Q: What does r2SCAN give for an O atom (bonded to 2 Ga and 2 Zn; 3.88 Å from the defect) at interstitial H (charge -1; as a hydroxyl; nearest metals Ga at 2.4 Å, Zn at 2.5 Å, Zn at 2.7 Å, Ga at 3.2 Å and Ga at 3.2 Å) in a-Ga-Zn-O (cation ratio Ga:Zn = 2:1) (remark: not checked against measurements; a learned potential made the glass; metals trap two of the electrons; without the cell's charged background, about 0.2 eV higher per unit of positive charge; with the core hole its sign may differ)?
A: The initial-state O 1s binding-energy shift (relative to its element's mean in the defect-free film) is -0.26 eV and the initial-state O 1s binding-energy shift (relative to the same atom without the defect) is -0.12 eV.

Task: estimate the G0W0@ωB97X-D3(BJ)//ωB97X-D3(BJ) result for gaseous Fe(O2CH) (name: (formato)iron) (remark: not checked against measurements; a ground state's spin is unsure).
Answer: binding energy of occupied level 19 (counted from the highest, with levels of like energy grouped) 30.8 eV and binding energy of occupied level 20 (counted from the highest, with levels of like energy grouped) 33.9 eV

Task: estimate the DD-PBE0 on HSE06 geometries result for Nb_{Hf}–Lu_{Hf} in monoclinic HfO₂ in No. 14 (charge -1, spin 1/2, about C1 symmetry, nucleus: Lu with 7 O at 2.15 to 2.34 Å, part of the defect, 3.29 Å from the atom with the most spin) (remark: the isotropic part lacks core polarization).
Answer: isotropic ¹⁷⁵Lu hyperfine coupling a 15.9 MHz and axial ¹⁷⁵Lu hyperfine coupling b (A∥ = a + 2b) 0.77 MHz

Task: estimate the r2SCAN+rVV10 result for the band of the bend of OH bonded to Si (mixed with the Si-O stretch of OH bonded to Si; motion of the slab's own bonds; one mode per cell) at the reacting site after the step O-H* + HfCl4 → O-HfCl3* + HCl on 2×1-reconstructed (100) face of silicon with each row consisting of identically oriented OH–Si–Si–H dimers (A_cell = 1.2 nm²) (remark: not checked against measurements; the product may have lower forms).
Answer: infrared intensity (per cell, field normal to the surface) 2.4 km/mol